At the PBEsol on HSE06 geometries level, a pair made of N on the O site and N on the O site (NO–NO) in tetragonal rutile SnO2 (charge +1, spin 1/2, about C1 symmetry, nucleus: N with 1 N at 1.42 Å and 3 Sn at 2.14 to 2.23 Å, part of the defect, 1.42 Å from the atom with the most spin) (remark: this charge is never the stable one) shows an isotropic ¹⁴N hfcc of 1.44 MHz, a ¹⁴N anisotropic hyperfine constant b (A∥ = a + 2b) of 10.0 MHz and a Voronoi spin population of the atom of 0.200 electrons.

At the r2SCAN+rVV10 level, a Hf atom (in a molecule with no bond to the surface; bonded to 4 O) of intact adsorbed Hf(OMe)4 on TMS-functionalized α-cristobalite SiO2(101) with 2.4 O-TMS and 2.4 OH per nm² (coverage 0.61 per nm²) (remark: one of several forms of this termination) shows a shortest Hf-O bond distance of 1.91 angstrom, a maximum bond distance r_max(Hf–O) of 1.97 angstrom and a height above the topmost non-hydrogen atom of the adsorbate-free surface of 0.6 angstrom.

According to PBE0-D3(BJ)/SMD//B3LYP-D4, the aqueous oxidation of the Ge-Si bond of GeH(SiH3)(OH)-SiH3 (a cluster model of SiGe) by H2SO5 (3 further explicit waters, etchant at 1 mol/L, its parts already together, one-step oxidation) (remark: this method missed its lab check; the change with temperature is unreliable; ωB97M-V's barriers for Ge and SiGe are far above those from measured etch rates) has a log₁₀(k_TST/s⁻¹) per bond (80 °C, [preassociated etchant] = 1 M) of 0.5 and a log₁₀(k_TST/s⁻¹) per bond (130 °C, [preassociated etchant] = 1 M) of 0.9.

At the G0W0@ωB97X-D3(BJ)//ωB97X-D3(BJ) level, gaseous Ir(OAc) (name: (acetato)iridium) (remark: not checked against measurements; a ground state's spin is unsure) shows a vertical ionization energy from occupied level 1 (counted from the HOMO, degenerate levels as one) of 7.9 eV, a vertical ionization energy from occupied level 2 (counted from the HOMO, degenerate levels as one) of 8.1 eV, a vertical ionization energy from occupied level 3 (counted from the HOMO, degenerate levels as one) of 8.3 eV, a vertical ionization energy from occupied level 4 (counted from the HOMO, degenerate levels as one) of 8.7 eV, a vertical ionization energy from occupied level 5 (counted from the HOMO, degenerate levels as one) of 9.0 eV and a vertical ionization energy from occupied level 6 (counted from the HOMO, degenerate levels as one) of 9.0 eV.

At the r2SCAN+rVV10 on rescaled r2SCAN geometries level, a He interstitial defect (He_i) in Ni2Si [Pnma] (under 1 bar of He, if no compound forms) (remark: not checked against measurements) shows a common logarithm of the equilibrium He-to-host atom ratio in solid solution at 100 °C of -73.0, a common logarithm of the equilibrium He-to-host atom ratio in solid solution at 400 °C of -43.5 and a common logarithm of the equilibrium He-to-host atom ratio in solid solution at 800 °C of -29.9.

At the PBEsol level, Co [P63/mmc] (in uniaxial strain normal to (11-20), lateral lattice held) (remark: past the first instability in PBEsol) shows a length of the most stretched Co–Co bond at 30% tensile strain of 3.194 angstrom, a length of the most stretched Co–Co bond at 33% tensile strain of 3.268 angstrom, a length of the most stretched Co–Co bond at 36% tensile strain of 3.342 angstrom, a length of the most stretched Co–Co bond at 39% tensile strain of 3.416 angstrom, a length of the most stretched Co–Co bond at 42% tensile strain of 3.489 angstrom and a length of the most stretched Co–Co bond at 45% tensile strain of 3.563 angstrom.

At the rev-vdW-DF2 level, an isolated Hf adatom on the bare GaN(10-10) surface (remark: the same calculation in r2SCAN+rVV10 missed its lab check on barriers; the adatom is metastable, as it's lower once it enters or rearranges the surface; it may sink or react before it hops; assumes that the spin changes freely along the path) shows an Ea for hopping along the fast-diffusion direction of 1.677 eV and an activation energy for adatom hopping in the second easiest direction of 4.231 eV.

At the r2SCAN molecular dynamics level, the recoil ejection of AlF from the surface of α-Al2O3(0001) slab with O exchanged for 2 F at a density of 5.1 per nm², starting from the clean surface (kick along the outward normal to the group AlF as a whole, which has 2 Al-O and 2 Al-F bonds to the surface and whose Al lies 1.15 Å below the highest atom, 1.37 nm² cell at 0 K, one trajectory after a recoil of 7.644 eV, the departing fragment being the kicked atoms with any ligands that hung on them, less any that have broken away) (remark: may be off, as the trajectory didn't conserve energy well) shows an inward force on the departing fragment at 231.74 fs of -0.93 eV/Å.